Calculations on Ba3Pd2Au3 (space group Cmcm) (wavelength: 633, thickness: 10) with PBEsol yield a b* color value (+ yellow, − blue) of 1, a C* value in CIELAB colour space of 2, a solar absorptivity of a planar surface of 52 %, a visible light transmittance of a film 10 nm thick of 38 %, a width of the spectral range with hyperbolic behavior of 0.00 eV and a polarization-dependent reflectance difference (633 nm) of 5 points. With r2SCAN+rVV10, we obtain for La₂Te (space group Pnma) (wavelength: 633, thickness: 10) a b* color value (+ yellow, − blue) of 29, a C* value in CIELAB colour space of 29, a solar absorptivity of a planar surface of 44 %, a visible light transmittance of a film 10 nm thick of 44 %, a width of the spectral range with hyperbolic behavior of 0.00 eV and a polarization-dependent reflectance difference (633 nm) of 4 points. Calculations on rock-salt yttrium monotelluride (space group Fm3̄m) (wavelength: 800, thickness: 10) with PBEsol yield a b* color value (+ yellow, − blue) of 1, a C* value in CIELAB colour space of 23, a solar absorptivity of a planar surface of 45 %, a visible light transmittance of a film 10 nm thick of 73 %, a width of the spectral range with hyperbolic behavior of 0.00 eV and a polarization-dependent reflectance difference (800 nm) of 0 points. Calculations on ZrTa₂C₃ (space group P3̄m1) (wavelength: 633, thickness: 10) with PBEsol yield a b* color value (+ yellow, − blue) of 5, a C* value in CIELAB colour space of 17, a solar absorptivity of a planar surface of 42 %, a visible light transmittance of a film 10 nm thick of 56 %, a width of the spectral range with hyperbolic behavior of 0.00 eV and a polarization-dependent reflectance difference (633 nm) of 3 points. With r2SCAN, we obtain for Zr3Co8Cu (space group R3m) (wavelength: 633, thickness: 10) a b* color value (+ yellow, − blue) of 0.0, a C* value in CIELAB colour space of 1, a solar absorptivity of a planar surface of 38 %, a visible light transmittance of a film 10 nm thick of 18 %, a width of the spectral range with hyperbolic behavior of 0.00 eV and a polarization-dependent reflectance difference (633 nm) of 1 points. Calculations on Ac₅GeTe₄ (space group I4/m) (wavelength: 555, thickness: 200) with PBEsol yield a b* color value (+ yellow, − blue) of -5, a C* value in CIELAB colour space of 5, a solar absorptivity of a planar surface of 61 %, a visible light transmittance of a film 200 nm thick of 1 %, a width of the spectral range with hyperbolic behavior of 0.00 eV and a polarization-dependent reflectance difference (555 nm) of 1 points. Calculations on Sr₆RhPt (space group P3̄1c) (wavelength: 633, thickness: 10) with r2SCAN yield a b* color value (+ yellow, − blue) of 6, a C* value in CIELAB colour space of 7, a solar absorptivity of a planar surface of 43 %, a visible light transmittance of a film 10 nm thick of 51 %, a width of the spectral range with hyperbolic behavior of 0.00 eV and a polarization-dependent reflectance difference (633 nm) of 2 points. Calculations on SmAu₂Si₂ (space group I4/mmm) (wavelength: 450, thickness: 10) with r2SCAN yield a b* color value (+ yellow, − blue) of -1, a C* value in CIELAB colour space of 1.1, a solar absorptivity of a planar surface of 45 %, a visible light transmittance of a film 10 nm thick of 25 %, a width of the spectral range with hyperbolic behavior of 0.00 eV and a polarization-dependent reflectance difference (450 nm) of 3 points. Calculations on Ca₂InN (space group Cmcm) (wavelength: 633, thickness: 10) with PBEsol yield a b* color value (+ yellow, − blue) of -2, a C* value in CIELAB colour space of 2, a solar absorptivity of a planar surface of 50 %, a visible light transmittance of a film 10 nm thick of 35 %, a width of the spectral range with hyperbolic behavior of 1.12 eV and a polarization-dependent reflectance difference (633 nm) of 11 points. With PBEsol, we obtain for Hf₄TiN₄ (space group I4/m) (wavelength: 633, thickness: 10) a b* color value (+ yellow, − blue) of 8, a C* value in CIELAB colour space of 9, a solar absorptivity of a planar surface of 37 %, a visible light transmittance of a film 10 nm thick of 22 %, a width of the spectral range with hyperbolic behavior of 0.00 eV and a polarization-dependent reflectance difference (633 nm) of 15 points. With PBEsol, we obtain for Pt5B2 (space group C2/c) (wavelength: 633, thickness: 10) a b* color value (+ yellow, − blue) of 8, a C* value in CIELAB colour space of 8, a solar absorptivity of a planar surface of 41 %, a visible light transmittance of a film 10 nm thick of 30 %, a width of the spectral range with hyperbolic behavior of 0.00 eV and a polarization-dependent reflectance difference (633 nm) of 10 points. With PBEsol, we obtain for Si₂TeSe (space group Pm) (wavelength: 633, thickness: 10) a b* color value (+ yellow, − blue) of 10, a C* value in CIELAB colour space of 10, a solar absorptivity of a planar surface of 28 %, a visible light transmittance of a film 10 nm thick of 15 %, a width of the spectral range with hyperbolic behavior of 0.00 eV and a polarization-dependent reflectance difference (633 nm) of 2 points.